* iron bismuth oxide (FeBiO4) in I41md, #109: DFT (PBEsol) largest local spin magnetic moment μ_spin 2.653 μB
* barium palladium sulfide (BaPdS2) in Cmcm, #63, -3% biaxial strain in (001), no Poisson relaxation: r2SCAN meta-GGA (remark: doubtful) hole effective mass mh* harmonically averaged over directions 1.074 m0